Calculated properties

An ultrathin sheet of monoclinic Sn2GeSe6 in C2/m, no. 12 (number of layers: 2) was studied in HSE (remark: doubtful: the step to a band edge, which was taken from another method's bands, may not hold here), where its ionization potential equals 6.3 eV. A (11-20)-oriented slab of GaAlSbBi (with a thickness of about 9 Å, orientation given in the ordered crystal's own axes) was studied in GGA-PBE, where its ionization potential equals 4.4 eV.